LiBaP (space group P63/mmc)
functional: r2SCAN+rVV10
u_rms of Li along c at 298 K: 0.152 Å
rms displacement of Li perpendicular to c at 298 K: 0.122 Å
u_rms of Ba along c at 298 K: 0.105 Å
rms displacement of Ba perpendicular to c at 298 K: 0.107 Å
u_rms of P along c at 298 K: 0.116 Å
rms displacement of P perpendicular to c at 298 K: 0.091 Å

Ag2InGaS4 (space group I-4), holes
functional: HSE06 + spin-orbit coupling
absolute Seebeck coefficient S(T = 600 K) at doping level N = 1e+18 cm⁻³: 687 uV/K
absolute Seebeck coefficient S(T = 600 K) at doping level N = 1e+19 cm⁻³: 489 uV/K
absolute Seebeck coefficient S(T = 600 K) at doping level N = 1e+20 cm⁻³: 299 uV/K
absolute Seebeck coefficient S(T = 600 K) at doping level N = 1e+21 cm⁻³: 138 uV/K

ThReB4 (space group Cmmm, orthorhombic), hole transport
functional: HSE06 + spin-orbit coupling
absolute Seebeck coefficient S(T = 900 K) at doping level N = 1e+18 cm⁻³: -11 uV/K
absolute Seebeck coefficient S(T = 900 K) at doping level N = 1e+19 cm⁻³: -11 uV/K
absolute Seebeck coefficient S(T = 900 K) at doping level N = 1e+20 cm⁻³: -11 uV/K
absolute Seebeck coefficient S(T = 900 K) at doping level N = 1e+21 cm⁻³: -11 uV/K

In2MoSbO8 (space group Cmmm, orthorhombic), at 300 K
functional: r2SCAN+U
50% quantile of the κL-weighted phonon frequency distribution for a 100 nm grain size: 120 cm-1
90% quantile of the κL-weighted phonon frequency distribution for a 100 nm grain size: 253 cm-1

SmRhGe (space group Pnma, orthorhombic)
functional: DFT-r2SCAN
median phonon energy weighted by contribution to the resistivity at 77 K: 10 meV

Ta5Ge3 (space group I4/mcm, tetragonal)
functional: DFT-r2SCAN
temperature derivative of thermal pressure in the a direction at 300 K: 4.2 MPa/K
thermal pressure coefficient along the b axis at 300 K: 4.2 MPa/K
thermal pressure slope ∂Pth/∂T along c at 300 K: 5.3 MPa/K

BaZn3(BO3)2F2 (space group P-3), at 600 K
functional: DFT-r2SCAN
lattice contribution to the thermal conductivity along a within one grain of size 100 nm: 1.4 W m-1 K-1
grain-interior phonon thermal conductivity parallel to b at 100 nm grain size: 1.4 W m-1 K-1
lattice contribution to the thermal conductivity along c within one grain of size 100 nm: 0.92 W m-1 K-1

YNbO2(SeO3)2 (space group Cmce, orthorhombic)
functional: DFT-r2SCAN
remark: has imaginary modes
electronic contribution to the dielectric constant: 4.12
refractive index: 2.03
n_max − n_min: 0.250
reflectance in the transparent region below the gap: 0.115
electronic contribution to the polarizability: 19.8 Å³ per formula unit
largest ωLO among the polar modes: 858 cm-1